Cu$_5$NiPt$_4$ [P4/mmm] by r²SCAN → net magnetic moment μ 0.07 Bohr magnetons per atom